Simulation summary

With r²SCAN ΔSCF, we obtain for the O atom (of those within 4 Å) whose 1s level changes most at an O vacancy (charge +2) in low-density amorphous InGaZnO<sub>4</sub> (5.53 g/cm³) (remark: not checked against measurements; a learned potential made the glass; without the cell's charged background, about 0.2 eV higher per unit of positive charge; some sites include a lasting rearrangement of the glass) an O 1s BE shift vs. the defect-free film's O mean (average of the 4 sites with 1 In, 1 Ga, and 2 Zn nearest neighbors) of 0.44 eV.